First-principles data

r2SCAN+rVV10 run on 2D TaOFCl of NbOI2 type with alternating Cl–F bridge order and metal pairing across Cl, with the ferroelectric distortion removed, cell fully relaxed (remark: not checked against measurements; it has no polar well) finished: energy relative to the polar form = 0.0 meV per 8-atom cell